Computed values

* Ge in Fd-3m, C on Ge's site at the extrinsic stacking fault on (111), q = 0, with respect to the same defect in the bulk: r²SCAN (VASP) (remark: not checked against measurements) site energy at 1.2 Å from the fault center (cubic stacking) 0.003 eV, relative energy of the site with local hexagonal stacking at a distance of 2.0 Å from the middle of the fault 0.039 eV, relative energy of the site with local hexagonal stacking at a distance of 4.5 Å from the middle of the fault 0.047 eV, site energy at 5.3 Å from the fault center (cubic stacking) -0.007 eV, site energy at 8.6 Å from the fault center (cubic stacking) -0.006 eV
* the reaction SiIOC(CH3)(CHC(CH3)(O))* → SiOC(CH3)(CHC(CH3)(O))* + I* on Co/Si-terminated CoSi(100): optB88-vdW//rev-vdW-DF2 (remark: not checked against measurements; close to its periodic image, so may depend on the cell's size) ΔE_rxn (species adsorbed separately) 0.30 eV
* gaseous CoHF2, name: difluorohydridocobalt: PBE0-D3(BJ)//ωB97X-D3(BJ) (remark: not checked against measurements) vertical ionization potential 11.08 eV, IE_ad (rearranged cation structure) 8.00 eV, VEA 1.89 eV, adiabatic electron affinity (EA_a) 2.86 eV
* gaseous MoCl3(OMe), name: trichloro(methoxo)molybdenum: CCSD(T)//ωB97X-D3(BJ) (remark: not checked against measurements) vertical ionization potential 8.31 eV, adiabatic ionization energy 8.02 eV, VEA 1.38 eV, adiabatic electron affinity (EA_a) 2.40 eV, anion vertical electron detachment energy (VEDE) 3.21 eV
* H⁻ production by DEA to gas-phase C2H3 with CH2C as the neutral fragment, parent molecule: vinyl radical: PBE0-D3(BJ)//ωB97X-D3(BJ) (remark: not checked against measurements) thermochemical threshold Eth(0 K) 2.95 eV
* elementary step cyclo[CH2CH2CHCHCH2CHCHCH]* ⟶ cyclo[CH2CHCHCHCH2CHCHCH]* + H* on the Al-terminated (001) facet of θ-phase CuAl2: harmonic transition-state theory on r²SCAN+rVV10//rev-vdW-DF2 (remark: the same calculation in rev-vdW-DF2 missed its lab check on barriers) log10 of the rate constant of the forward reaction in s⁻¹ at 200 °C 0.4, log10 of the rate constant of the forward reaction in s⁻¹ at 300 °C 2.6, log10 of the rate constant of the forward reaction in s⁻¹ at 400 °C 4.1, base-10 logarithm of the per-site reverse rate constant in s⁻¹ at 300 °C and unit coverages 3.8
* (410) symmetrical tilt boundary (Σ = 17, [001] axis) in f.c.c. Cu: PBEsol + Landauer transport (remark: the same calculation in r2SCAN missed its lab check) specific resistance 0.126 fΩ m², mean electron reflectance 12.6 %, area-normalised Landauer conductance, G/A 0.9953 ×10¹⁵ S/m²
* gaseous Mo(EtCp)(CO)(NO), name: carbonyl(ethylcyclopentadienyl)(nitrosyl)molybdenum: ωB97M-V without VV10//ωB97X-D3(BJ) (remark: not checked against measurements) mean static electronic polarizability ⟨α⟩ 21.7 Å3